With r²SCAN, we obtain for the (10-10) surface of Ti2Al (space group P63/mmc) (15.6 Å film) a mean nearest-neighbor separation of 2.635 Å, an extent of the slab's atomic coordinates along the surface normal of 14.51 Å and a shortest interatomic distance of 2.599 Å. Calculations on the (100) surface of Ca2Pd6Sb (space group No. 12) (thickness t = 9.5 Å) with r²SCAN yield a mean nearest-neighbor separation of 2.670 Å, an extent of the slab's atomic coordinates along the surface normal of 7.469 Å and a shortest interatomic distance of 2.539 Å. With r²SCAN, we obtain for the (100) surface of Cu4Pt5 (space group No. 139) (thickness t = 16.1 Å) a mean nearest-neighbor separation of 2.611 Å, an extent of the slab's atomic coordinates along the surface normal of 14.69 Å and a shortest interatomic distance of 2.539 Å. With r²SCAN, we obtain for the (111) surface of Cl6Rb2Ta (space group No. 225) (thickness t = 5.7 Å) a mean nearest-neighbor separation of 2.631 Å, an extent of the slab's atomic coordinates along the surface normal of 2.782 Å and a shortest interatomic distance of 2.412 Å. Calculations on the (100) surface of Ge3LaOs (space group No. 107) (thickness t = 17.7 Å) with r²SCAN yield a mean nearest-neighbor separation of 2.570 Å, an extent of the slab's atomic coordinates along the surface normal of 15.92 Å and a shortest interatomic distance of 2.366 Å. Calculations on the (101) surface of Al5Co4Rh (space group No. 123) (thickness t = 11.2 Å) with r²SCAN yield a mean nearest-neighbor separation of 2.442 Å, an extent of the slab's atomic coordinates along the surface normal of 10.66 Å and a shortest interatomic distance of 2.377 Å. Calculations on the (110) surface of Mg2N3Ta (space group No. 15) (thickness t = 5.0 Å) with HSE yield a mean nearest-neighbor separation of 1.956 Å, an extent of the slab's atomic coordinates along the surface normal of 3.875 Å and a shortest interatomic distance of 1.868 Å. Calculations on the (010) surface of Pb4S3Se (space group Pmmn) (9.0 Å film) with HSE yield a mean nearest-neighbor separation of 2.848 Å, an extent of the slab's atomic coordinates along the surface normal of 6.028 Å and a shortest interatomic distance of 2.794 Å.